{"formula": "amorphous CaMgSi2O6", "case": "reaction Ca-O + H2O → Ca-OH + H-O of one molecule with one Ca-O bond, at one 2.36 Å bond picked as typical, with the attacked Ca bonded to 6 O, and the leaving O to 1 Si, 1 Mg and 1 Ca at angles of 104° and 129° to the bond, at the transition state", "xc": "r²SCAN+rVV10", "remark": "a learned potential made the glass; other bonds change too; the attacked bond doesn't fully break", "net Bader charge of the calcium atom under attack [e]": 1.62, "leaving O Bader charge [e]": -1.53, "AIM charge on the oxygen atom from the reactant molecule [e]": -1.42, "Bader charge on the transferred H atom [e]": 0.68}